We ran DFT-HSE06 on Ba$_3$CuN$_2$O [P4/mmm] and found that its softest optical mode frequency at q = 0 (negative if unstable) is 63.17 cm-1.
We ran PET-OMAD-S+D3(BJ) (machine-learned potential) on SeOF$_2$ (seleninyl fluoride) [Pca2$_1$] (P = 8 GPa) and found that its softest optical mode frequency at q = 0 (negative if unstable) is 37.13 cm-1.
We ran DFT-PBEsol on Mg$_3$Cu$_2$ZnSi$_2$ [P3m1] and found that its softest optical mode frequency at q = 0 (negative if unstable) is 79.41 cm-1.
When LaNiO4 [P-1] (-2% uniaxial strain along [001]) is calculated with PET-OMat-S (machine-learned potential), the softest optical mode frequency at q = 0 (negative if unstable) is 92.43 cm-1.